Simulation summary

gas-phase silylation MoH2Cp2 + SiHCl3 → MoH(SiCl3)Cp2 + H2 by transition-state theory with Eckart tunneling on PBE0-D3(BJ)//ωB97X-D3(BJ) (remark: not checked against measurements; part of the path wasn't followed, so the barrier may be higher) -> log10 of the bimolecular rate constant in cm³/(molecule·s) at 100 °C (high-pressure limit) -34.2, log10 of the bimolecular rate constant in cm³/(molecule·s) at 200 °C (high-pressure limit) -29.9, log10 of the bimolecular rate constant in cm³/(molecule·s) at 300 °C (high-pressure limit) -27.1, log10 of the bimolecular rate constant in cm³/(molecule·s) at 400 °C (high-pressure limit) -25.0
gas-phase reaction Hf(CH3O)3Cp + SiH(OSiH3)3 → Hf(Si(OSiH3)3)(CH3O)3 + CpH, second reactant: a molecular model of a hydride; surface modeled: silica by transition-state theory with Eckart tunneling on ωB97M-V//ωB97X-D3(BJ) (remark: not checked against measurements; another of the model's groups binds in the highest saddle, which may lie too low) -> log10 of the bimolecular rate constant in cm³/(molecule·s) at 100 °C (high-pressure limit) -50.1, log10 of the bimolecular rate constant in cm³/(molecule·s) at 200 °C (high-pressure limit) -43.1, log10 of the bimolecular rate constant in cm³/(molecule·s) at 300 °C (high-pressure limit) -38.4, log10 of the bimolecular rate constant in cm³/(molecule·s) at 400 °C (high-pressure limit) -35.1
gas-phase reaction MoOCl4 + Si(CH3)(OSiH3)3 → Mo(OSi(OSiH3)3)(CH3)Cl4, second reactant: a molecular model of a methyl; surface modeled: a low-k organosilicate by transition-state theory with Eckart tunneling on PW6B95-D3(BJ)//ωB97X-D3(BJ) (ωB97X-V for some structures) (remark: not checked against measurements; a lower saddle may exist) -> log10 of the bimolecular rate constant in cm³/(molecule·s) at 100 °C (high-pressure limit) -43.5, log10 of the bimolecular rate constant in cm³/(molecule·s) at 200 °C (high-pressure limit) -37.8, log10 of the bimolecular rate constant in cm³/(molecule·s) at 300 °C (high-pressure limit) -34.0, log10 of the bimolecular rate constant in cm³/(molecule·s) at 400 °C (high-pressure limit) -31.3
the gas-phase silylation VCl4 + SiH4 → V(SiH3)Cl3 + HCl by transition-state theory with Eckart tunneling on PBE0-D3(BJ)//ωB97X-D3(BJ) (remark: not checked against measurements) -> log10 of the bimolecular rate constant in cm³/(molecule·s) at 100 °C (high-pressure limit) -32.1, log10 of the bimolecular rate constant in cm³/(molecule·s) at 200 °C (high-pressure limit) -27.9, log10 of the bimolecular rate constant in cm³/(molecule·s) at 300 °C (high-pressure limit) -25.1, log10 of the bimolecular rate constant in cm³/(molecule·s) at 400 °C (high-pressure limit) -23.1